Calculated properties

Task: estimate the DD-RSH-CAM result for CuKMgS2 in P2/c (+3% shear strain between [001] and [010]).
Answer: calculated E_gap 4.88 eV

Q: What does AM05 give for SrAgO2 in P4/mmm?
A: The product of resistivity and electron mean free path in the ab plane is 14.45 10⁻¹⁶ Ω m² and the ρ0λ along c is 743.5 10⁻¹⁶ Ω m².

Task: estimate the DFT-PBEsol result for ordered Hf0.5Zr0.5N in R-3m.
Answer: N(E) within ~0.2 eV of EF 0.312 states/eV per atom, Fermi velocity averaged over the Fermi surface 8.871 10⁵ m/s, Drude ħω_p (rms average over x, y and z) 8.244 eV, Drude ħω_p (ab-plane component) 8.481 eV, Drude plasma energy ħω_p along the c axis 7.746 eV and direction-averaged resistivity scaling figure of merit (ρ0λ) 7.292 10⁻¹⁶ Ω m²

Task: estimate the PET-OMat-S (machine-learned potential) result for CuPtTi4 in P4/mmm.
Answer: shear modulus (VRH average) 52.53 GPa, VRH Young's modulus 139.4 GPa, C11 183.7 GPa, C12 113.0 GPa, C13 117.7 GPa and C33 150.3 GPa

Task: estimate the DFT-PBEsol result for Bi2LaY in C2/m.
Answer: N(E) within ~0.4 eV of EF 0.190 states/eV per atom

Task: estimate the PET-OMAD-S (machine-learned potential) result for Bi2Mg6N in Fm-3m.
Answer: volume per atom 20.2 Å³/atom

Task: estimate the GW (G0W0@r2SCAN) result for As4Pd4Zr3 in I-42m.
Answer: calculated E_gap 0.88 eV

Q: What does PBEsol+D3 give for CsRb3TeHI in Imm2 (+3% shear strain between [100] and [010])?
A: The calculated Eg (direct) is 2.164 eV.

Q: What does DFT (LDA) give for Hf2N3Sc in Immm?
A: The N(E) within ~0.2 eV of EF is 0.253 states/eV per atom.

Q: What does DFT-r2SCAN give for IrCu4Al3 in P3m1?
A: The N(E) within ~0.2 eV of EF is 0.324 states/eV per atom.

Task: estimate the DFT-PBEsol result for AuIn2Ni3 in P6/mmm.
Answer: volume per atom 16.3 Å³/atom

Task: estimate the r2SCAN+rVV10 result for Sn2Se3 in R-3m.
Answer: D_calc 6.055 g/cc, mean NN distance 2.778 Å, unit cell dimension a 3.997 Å, lattice constant c 28.20 Å and average nearest-neighbor distance at the 6-coordinate Sn site 2.833 Å

Task: estimate the WC result for Sc2MoAl2Ga in C2/m.
Answer: N(E) within ~0.2 eV of EF 0.778 states/eV per atom

Task: estimate the DFT-HSE06 result for HgS2Sn in P63mc.
Answer: calculated Eg (direct) 1.669 eV

Q: What does HSE06+D3 give for SSe in P1?
A: The calculated Eg (direct) is 3.061 eV.

Q: What does DFT-r2SCAN give for Ca2O6Os in P-3?
A: The CBM effective mass is 1.16 m0.

Task: estimate the DFT (LDA) result for Mg4Zn3O7 in I4/mmm (-1.5% biaxial strain in the (001) plane).
Answer: calculated E_gap 2.01 eV

Q: What does DFT-r2SCAN give for CuHg5 in P4/mmm?
A: The minimum optical phonon frequency ω_min at the Γ point (imaginary modes negative) is -25.92 1/cm.

Q: What does PET-MAD-S 1.6 (machine-learned potential) give for C8Hf3Si5 in P3m1?
A: The formation energy per atom is -0.17 eV atom⁻¹.

Task: estimate the MACE-MPA-0 (machine-learned potential) result for AlLaSi in I41md.
Answer: minimum optical phonon frequency ω_min at the Γ point (imaginary modes negative) 96.88 1/cm

Q: What does DFT-HSE06 give for TlCdRhCl6 in P312 (+0.5% biaxial strain in the (10-10) plane)?
A: The calculated Eg (direct) is 3.419 eV, the E_strained − E_unstrained is 0.130 meV per atom and the avg. in-plane stress (+ = tension) is 0.130 GPa.

Q: What does RS-DDH give for ordered Al0.5Sc0.5N in C2/m (+3% biaxial strain in the (100) plane)?
A: The calculated E_gap is 1.87 eV.

Q: What does MACE-MPA-0 (machine-learned potential) give for CaPd2Ti in P4/mmm?
A: The bulk modulus B is 77 GPa.

Task: estimate the DFT-PBEsol result for As4CdSn2Zn in I-4 (at 4.5 GPa).
Answer: volume per atom 24.7 Å³/atom

Task: estimate the PBEsol+SOC result for Br3ClV in Pmn21 (at 4 GPa).
Answer: N(E) within ~0.2 eV of EF 0.817 states/eV per atom, largest local spin magnetic moment μ_spin 1.007 μ_B and maximum absolute m_orb over all atomic sites 0.020 μ_B

Task: estimate the r2SCAN+SOC result for As2Ga4InSb3 in Imm2 (remark: doubtful: it includes the strain energy of another functional's geometry).
Answer: formation energy per atom -0.29 eV atom⁻¹

Task: estimate the DFT-PBEsol result for Ta4CN in I-4m2.
Answer: C33 229.6 GPa, C44 85.50 GPa, Drude ħω_p (rms average over x, y and z) 3.640 eV, Drude ħω_p (ab-plane component) 4.151 eV, Drude plasma energy ħω_p along the c axis 2.302 eV and direction-averaged resistivity scaling figure of merit (ρ0λ) 11.38 10⁻¹⁶ Ω m²

Q: What does PET-OMAD-S (machine-learned potential) give for Ga3InSe2Y4 in Pm?
A: The bulk modulus B is 74 GPa.

Q: What does r2SCAN+rVV10 give for HfS8Ti2V in P3m1?
A: The minimum optical phonon frequency ω_min at the Γ point (imaginary modes negative) is -109.9 1/cm.

Q: What does DFT-PBEsol give for RhAsTe in P213?
A: The volume per atom is 19.4 Å³/atom.

Task: estimate the optB88-vdW result for Ag2Al in I4/mmm (remark: without LO-TO splitting).
Answer: maximum zone-center phonon frequency (no LO-TO splitting) 191 1/cm

Q: What does DFT-PBEsol give for Al3CoNiRu in P4mm (-2% biaxial strain in the (001) plane)?
A: The phonon resistivity ρph perpendicular to c at T = 300 K is 8.827 μΩ cm, the phonon-limited resistivity along the c axis at 300 K is 10.22 μΩ cm, the electron-phonon coupling strength λ is 0.137 and the electron mean free path λ (300 K) is 22.10 nm.